Calculated properties

crystal, space group, case, method, γ_surf [J/m^2]
alpha-GeSe, "Pnma, no. 62", (201) face, r2SCAN+rVV10, 0.34
intermetallic PaSc3Os4, "P4/mmm, no. 123", (211) face, DFT-r2SCAN, 2.28